compound; system; theory; remark; XPS chemical shift ΔE_b of the O 1s level relative to its mean in the defect-free film [eV]
amorphous InGaZnO4 of low density (5.53 g/cm³); "O atom (of a hydroxyl; neighbours Zn at 2.19 Å (which has 4 O), In at 2.20 Å (5 O), In at 2.28 Å (6 O); H at 0.971 Å; 0.97 Å from the defect) at an O vacancy holding two H (charge +2; as one H on metal and a hydroxyl; the missing O was bonded to 1 In and 2 Ga; nearest metals Ga at 1.7 Å, In at 2.2 Å, Ga at 2.5 Å, Zn at 3.0 Å and Ga at 3.5 Å)"; LAK ΔSCF on r²SCAN geometries; "a learned potential made the glass; without the cell's charged background, about 0.2 eV higher per unit of positive charge"; 2.16